DFT results

ωB97M-V/C-PCM//B3LYP-D4 run on GeH2(SiH3)–SiH3 + H2O (aqueous Ge–Si cleavage assisted by NH3, SiGe cluster model), explicit solvation by 3 extra waters, 1 molar etchant, direct channel, not via an adduct (remark: this method missed its lab check; no saddle was found, so a constrained structure stands in for it) finished: Gibbs energy of the first transition state relative to the separated reactants (Ge-O forms, Ge-Si breaks and H transfer, 25 °C) = 161.9 kJ/mol
ωB97M-V/C-PCM//B3LYP-D4 run on the aqueous cleavage of the Si-O bond of Si(NH2)(OH)2-OSiH3 (a cluster model of silicon oxynitride) by H3PO4, 3 further explicit waters, etchant at 1 mol/L, associative path (remark: this method missed its lab check; no saddle was found, so a constrained structure stands in for it) finished: Gibbs energy of the first transition state relative to the separated reactants (Si-O forms, 25 °C) = 8.0 kJ/mol
ωB97M-V/C-PCM//B3LYP-D4 run on wet-etch step in which aqueous OH⁻ breaks the Si-O bond of the SiO2 cluster model SiF3-OSi(OSiH3)3, with 3 extra explicit water molecules and 1 M etchant, via an associative route (remark: this method missed its lab check; no saddle was found, so a constrained structure stands in for it) finished: Gibbs energy of the first transition state relative to the separated reactants (Si-O forms and H transfer, 25 °C) = 41.0 kJ/mol
r²SCAN-D4/SMD//B3LYP-D4 run on aqueous cleavage of the Si-O bond of Si(C2H5)(OH)2-OSiH3 (a cluster model of a low-k film or a silane's monolayer) by HF, with 3 extra explicit water molecules and 1 M etchant, via an associative route (remark: this method missed its lab check; in ωB97M-V/SMD it lies below a neighboring minimum, so is no barrier from that side) finished: Gibbs energy of the first transition state relative to the separated reactants (Si-F forms and H transfer, 25 °C) = 59.1 kJ/mol, Gibbs energy of the second transition state relative to the separated reactants (H transfer, 25 °C) = 45.2 kJ/mol, Gibbs energy of the third transition state relative to the separated reactants (Si-O breaks, 25 °C) = 48.0 kJ/mol
r²SCAN-D4/SMD//B3LYP-D4 run on Ge–Ge bond rupture on HF2⁻ attack in aqueous medium (germanium represented by the cluster Ge(GeH3)F2–GeH3), with 3 extra explicit water molecules and 1 M etchant, via an associative route (remark: this method missed its lab check; no saddle was found, so a constrained structure stands in for it) finished: Gibbs energy of the first transition state relative to the separated reactants (Ge-F forms and H transfer, 25 °C) = 36.0 kJ/mol
r²SCAN-D4/SMD//B3LYP-D4 run on Ge–Ge bond rupture on OH⁻ attack in aqueous medium (germanium represented by the cluster GeH(GeH3)F–GeH3), with 3 extra explicit water molecules and 1 M etchant, via an associative route (remark: this method missed its lab check; no saddle was found, so a constrained structure stands in for it) finished: Gibbs energy of the first transition state relative to the separated reactants (Ge-O forms, 25 °C) = 28.9 kJ/mol, Gibbs energy of the second transition state relative to the separated reactants (Ge-Ge breaks, 25 °C) = 62.8 kJ/mol
r²SCAN-D4/SMD//B3LYP-D4 run on the aqueous oxidation of the Si-Si bond of Si(SiH3)2F-SiH3 (a cluster model of silicon) by H2O2, 3 further explicit waters, etchant at 1 mol/L, multistep oxidation (remark: this method missed its lab check; in ωB97M-V/SMD it lies below a neighboring minimum, so is no barrier from that side) finished: Gibbs energy of the first transition state relative to the separated reactants (Si-O forms and H transfer, 25 °C) = 35.2 kJ/mol
ωB97M-V/C-PCM//B3LYP-D4 run on hydrolysis of the Si-H bond of Si(GeH3)(SiH3)2-H (SiGe cluster model) in water, pure water, 3 explicit water molecules added, via the associative pathway (remark: this method missed its lab check; in ωB97M-V/SMD it lies below a neighboring minimum, so is no barrier from that side) finished: Gibbs energy of the first transition state relative to the separated reactants (Si-O forms and 2 H transfers, 25 °C) = 117.4 kJ/mol
PBE0-D3(BJ)/SMD//B3LYP-D4 run on Si–Ge oxidation by HO2⁻(aq) in SiGe modeled as the SiH2F-GeH3 cluster, stepwise oxidation mechanism, 3 additional explicit waters, etchant concentration 1 mol/L (remark: this method missed its lab check; no saddle was found, so a constrained structure stands in for it; in ωB97M-V/SMD it lies below a neighboring minimum, so is no barrier from that side) finished: Gibbs energy of the first transition state relative to the separated reactants (Si-O forms, 25 °C) = 17.4 kJ/mol
PBE0-D3(BJ)/SMD//B3LYP-D4 run on the aqueous cleavage of the Si-Si bond of SiF-Si across the dimer of a nine-atom cage cut from Si(100) and capped with H (a cluster model of silicon) by F⁻, 3 further explicit waters, etchant at 1 mol/L, associative path (remark: this method missed its lab check; in ωB97M-V/SMD it lies below a neighboring minimum, so is no barrier from that side) finished: Gibbs energy of the first transition state relative to the separated reactants (Si-F forms, 25 °C) = 34.2 kJ/mol
r²SCAN-D4/SMD//B3LYP-D4 run on aqueous SiH(SiH3)2–F + H2O reaction (Si–F cleavage, cluster model of Si following a halogen etch), pure water, 3 explicit water molecules added, via the associative pathway (remark: this method missed its lab check; in ωB97M-V/SMD it lies below a neighboring minimum, so is no barrier from that side) finished: Gibbs energy of the first transition state relative to the separated reactants (Si-O forms and 2 H transfers, 25 °C) = 51.8 kJ/mol, Gibbs energy of the second transition state relative to the separated reactants (Si-F breaks and 2 H transfers, 25 °C) = 56.7 kJ/mol
LC-ωPBE-D3(BJ)/SMD//B3LYP-D4 run on solution-phase Ge–H scission by NH3 (germanium model cluster GeH(GeH3)2–H, water as solvent), explicit solvation by 3 extra waters, 1 molar etchant, direct channel, not via an adduct (remark: this method missed its lab check; no saddle was found, so a constrained structure stands in for it) finished: Gibbs energy of the first transition state relative to the separated reactants (Ge-N forms and Ge-H breaks, 25 °C) = 175.4 kJ/mol
ωB97M-V/C-PCM//B3LYP-D4 run on Si–O bond cleavage by H2O in the titanium silicate cluster Si(OH)3-OTi(OH)3 in aqueous solution, pure water, 3 explicit water molecules added, via the associative pathway (remark: this method missed its lab check; in ωB97M-V/SMD it lies below a neighboring minimum, so is no barrier from that side; includes the metal's uptake of water; the metal may hold too few waters; forms with a further bridge, which can be much lower, were left out) finished: Gibbs energy of the first transition state relative to the separated reactants (Si-O forms and H transfer, 25 °C) = 57.2 kJ/mol, Gibbs energy of the second transition state relative to the separated reactants (Si-O breaks, 25 °C) = 68.8 kJ/mol
r²SCAN-D4/SMD//B3LYP-D4 run on Si-N bond-breaking reaction in wet etching of silicon nitride (modeled as a SiF3-N(SiH3)2 cluster) by aqueous HF2⁻ with NH4⁺, associative route in 1 M pre-associated etchant with 3 extra explicit solvent waters (remark: this method missed its lab check; in ωB97M-V/SMD it lies below a neighboring minimum, so is no barrier from that side) finished: Gibbs energy of the first transition state relative to the separated reactants (Si-F forms, 25 °C) = 28.8 kJ/mol
ωB97M-V/C-PCM//B3LYP-D4 run on aqueous reaction of HF with the hydrogen-terminated Si10 cage that cleaves the SiHF-Si bond at an edge site representing the (100) surface, with 3 extra explicit water molecules and 1 M etchant, via an associative route (remark: this method missed its lab check; in ωB97M-V/SMD it lies below a neighboring minimum, so is no barrier from that side) finished: Gibbs energy of the first transition state relative to the separated reactants (Si-F forms and H transfer, 25 °C) = 36.5 kJ/mol, Gibbs energy of the third transition state relative to the separated reactants (H transfer, 25 °C) = 66.7 kJ/mol
r²SCAN-D4/SMD//B3LYP-D4 run on reaction of HF with In(OH)2(H2O)–AsH2 (model compound for InAs) that cleaves the In–As linkage in aqueous solution, pathway with the entering group first bound to the metal, at 1 M etchant with 3 more explicit waters (remark: this method missed its lab check; no saddle was found, so a constrained structure stands in for it; includes the metal's uptake of water; the metal may hold too few waters) finished: Gibbs energy of the first transition state relative to the separated reactants (In-F forms, 25 °C) = 9.1 kJ/mol
ωB97M-V/SMD//B3LYP-D4 run on Si(GeH3)3-H + HF (Si-H cleavage in water, SiGe cluster model), with 3 extra explicit water molecules and 1 M etchant, via an associative route (remark: this method missed its lab check; in ωB97M-V/SMD it lies below a neighboring minimum, so is no barrier from that side) finished: Gibbs energy of the first transition state relative to the separated reactants (Si-F forms and 2 H transfers, 25 °C) = 79.6 kJ/mol
ωB97M-V/C-PCM//B3LYP-D4 run on aqueous cleavage of the Si-O bond of SiF2-O in the ring SiF2O(SiH2O)3 (a cluster model of SiO2) by F⁻, with 3 extra explicit water molecules and 1 M etchant, via an associative route (remark: this method missed its lab check; in ωB97M-V/SMD it lies below a neighboring minimum, so is no barrier from that side) finished: Gibbs energy of the first transition state relative to the separated reactants (Si-F forms, 25 °C) = 17.4 kJ/mol
PBE0-D3(BJ)/SMD//B3LYP-D4 run on aqueous reaction of HBr with Ti(OH)3-NHTi(OH)3 (a model cluster for the oxidised surface of titanium nitride) that breaks the Ti–N bond, microsolvated by 3 additional H2O, c(preassociated etchant) = 1 mol/L, entering ligand first adds to the metal center (remark: this method missed its lab check; the vibrations don't confirm a saddle; includes the metal's uptake of water; the metal may hold too few waters; forms with a further bridge, which can be much lower, were left out) finished: Gibbs energy of the first transition state relative to the separated reactants (Ti-Br forms, 25 °C) = -29.4 kJ/mol
ωB97M-V/SMD//B3LYP-D4 run on Si-H bond oxidation by H2O2 in aqueous solution (Si cluster model SiH(SiH3)2-H), stepwise oxidation mechanism, 3 additional explicit waters, etchant concentration 1 mol/L (remark: this method missed its lab check; in ωB97M-V/SMD it lies below a neighboring minimum, so is no barrier from that side) finished: Gibbs energy of the first transition state relative to the separated reactants (Si-O forms and 2 H transfers, 25 °C) = 108.8 kJ/mol
PBE0-D3(BJ)/SMD//B3LYP-D4 run on reaction of HF with Sn(OH)3–OSn(OH)3 (model compound for SnO2) that cleaves the Sn–O linkage in aqueous solution, no further explicit waters, etchant at 1 mol/L, a path on which the metal first binds the new group (remark: this method missed its lab check; in ωB97M-V/SMD it lies below a neighboring minimum, so is no barrier from that side; includes the metal's uptake of water; the metal may hold too few waters; forms with a further bridge, which can be much lower, were left out) finished: Gibbs energy of the first transition state relative to the separated reactants (Sn-F forms and H transfer, 25 °C) = -2.0 kJ/mol
DLPNO-CCSD(T)/CBS//B3LYP-D4 plus ωB97M-V/SMD solvation run on aqueous cleavage of the Si-P bond of SiH2(OH)-PH2 (a cluster model of phosphorus-doped silicon) by HF2⁻, with 3 extra explicit water molecules and 1 M etchant, via an associative route (remark: this method missed its lab check; no saddle was found, so a constrained structure stands in for it) finished: Gibbs energy of the first transition state relative to the separated reactants (Si-F forms, 25 °C) = 53.5 kJ/mol
PBE0-D3(BJ)/SMD//B3LYP-D4 run on the aqueous cleavage of the Si-Si bond of SiH(SiH3)(OH)-SiH3 (a cluster model of silicon) by HF, 3 further explicit waters, etchant at 1 mol/L, associative path (remark: this method missed its lab check; in ωB97M-V/SMD it lies below a neighboring minimum, so is no barrier from that side) finished: Gibbs energy of the first transition state relative to the separated reactants (Si-F forms and 2 H transfers, 25 °C) = 59.7 kJ/mol
r²SCAN-D4/SMD//B3LYP-D4 run on SiH(GeH3)2-H + H2O2 reaction (aqueous Si-H oxidation, cluster model of SiGe), stepwise oxidation mechanism, 3 additional explicit waters, etchant concentration 1 mol/L (remark: this method missed its lab check; in ωB97M-V/SMD it lies below a neighboring minimum, so is no barrier from that side) finished: Gibbs energy of the first transition state relative to the separated reactants (Si-O forms and 2 H transfers, 25 °C) = 81.4 kJ/mol
ωB97M-V/C-PCM//B3LYP-D4 run on the aqueous cleavage of the In-Sb bond of InCl2(H2O)-SbH2 (a cluster model of InSb) by OH⁻, 3 further explicit waters, etchant at 1 mol/L, hydrolysis (remark: this method missed its lab check; no saddle was found, so a constrained structure stands in for it; includes the metal's uptake of water; the metal may hold too few waters) finished: Gibbs energy of the first transition state relative to the separated reactants (In-Sb breaks, 25 °C) = 46.9 kJ/mol
PBE0-D3(BJ)/SMD//B3LYP-D4 run on the aqueous cleavage of the Si-C bond of SiF3-CH2SiH3 (a cluster model of SiC or SiCO) by acid hydrolysis with H3O⁺, 3 further explicit waters, etchant at 1 mol/L, associative path (remark: this method missed its lab check; in ωB97M-V/SMD it lies below a neighboring minimum, so is no barrier from that side; the vibrations don't confirm a saddle; probably too high, as the hydronium must stay beside the bond) finished: Gibbs energy of the first transition state relative to the separated reactants (Si-O forms, 25 °C) = 64.0 kJ/mol
PBE0-D3(BJ)/SMD//B3LYP-D4 run on Si–O bond cleavage in SiF3-OSi(OH)3 (a cluster model of SiO2) by F⁻ in aqueous solution, with 3 extra explicit water molecules and 1 M etchant, via an associative route (remark: this method missed its lab check; no saddle was found, so a constrained structure stands in for it; in ωB97M-V/SMD it lies below a neighboring minimum, so is no barrier from that side) finished: Gibbs energy of the first transition state relative to the separated reactants (Si-F forms, 25 °C) = 4.9 kJ/mol
r²SCAN-D4/SMD//B3LYP-D4 run on the aqueous cleavage of the B-N bond of B(OH)2-NHB(NH2)2 (a cluster model of boron nitride) by water, 3 further explicit waters, in pure water, associative path (remark: this method missed its lab check; in ωB97M-V/SMD it lies below a neighboring minimum, so is no barrier from that side) finished: Gibbs energy of the first transition state relative to the separated reactants (B-O forms, 25 °C) = 53.6 kJ/mol
r²SCAN-D4/SMD//B3LYP-D4 run on the aqueous cleavage of the Si-Si bond of SiH2(SiH3)-SiH3 (a cluster model of silicon) by HF with acetic acid, 3 further explicit waters, etchant at 1 mol/L, its parts already together, associative path (remark: this method missed its lab check; in ωB97M-V/SMD it lies below a neighboring minimum, so is no barrier from that side) finished: Gibbs energy of the first transition state relative to the separated reactants (Si-F forms and 3 H transfers, 25 °C) = 75.2 kJ/mol
ωB97M-V/SMD//B3LYP-D4 run on hydrolysis of the Ge–Ge bond in the SiGe cluster model Ge(SiH3)2(OH)-GeH3 in aqueous solution, pure water, 3 explicit water molecules added, via the associative pathway (remark: this method missed its lab check; in ωB97M-V/SMD it lies below a neighboring minimum, so is no barrier from that side) finished: Gibbs energy of the first transition state relative to the separated reactants (Ge-O forms and H transfer, 25 °C) = 131.9 kJ/mol, Gibbs energy of the third transition state relative to the separated reactants (H transfer, 25 °C) = 135.6 kJ/mol, Gibbs energy of the fourth transition state relative to the separated reactants (H transfer, 25 °C) = 131.9 kJ/mol
LC-ωPBE-D3(BJ)/SMD//B3LYP-D4 run on Si–O bond cleavage in SiH(OH)2–OSiH3 (HSQ cluster model) by H2O in aqueous solution, pure water, 3 explicit water molecules added, via the associative pathway (remark: this method missed its lab check; in ωB97M-V/SMD it lies below a neighboring minimum, so is no barrier from that side) finished: Gibbs energy of the first transition state relative to the separated reactants (Si-O forms and 2 H transfers, 25 °C) = 79.3 kJ/mol, Gibbs energy of the second transition state relative to the separated reactants (Si-O breaks and H transfer, 25 °C) = 73.5 kJ/mol
r²SCAN-D4/SMD//B3LYP-D4 run on the aqueous cleavage of the Si-O bond of Si(OH)-O at a corner of the cube Si8O12, whose other corners bear H (a cluster model of SiO2) by HF, 3 further explicit waters, etchant at 1 mol/L, associative path (remark: this method missed its lab check; in ωB97M-V/SMD it lies below a neighboring minimum, so is no barrier from that side) finished: Gibbs energy of the first transition state relative to the separated reactants (Si-F forms, 25 °C) = 23.6 kJ/mol